First-principles data

## Au2Al2SeS3 (space group P1, triclinic)
HSE06 results
remark: doubtful: it includes the strain energy of another functional's geometry
energy of mixing ΔE_mix (reference states: AuAlS2 and AuAlSe2, both in space group C2/c): 8.652 meV/atom

## AuAlSeS (space group P-1, triclinic)
HSE06 results
remark: doubtful: it includes the strain energy of another functional's geometry
energy of mixing ΔE_mix (reference states: AuAlS2 and AuAlSe2, both in space group C2/c): 16.39 meV/atom